We ran VASP (PBE) on a 20-µm-thick 4H-BP layer with a doping concentration of 7 × 10¹⁵ cm⁻³ (remark: an upper limit) and found that its log₁₀ tunnelling current density at breakdown is -20 A/cm².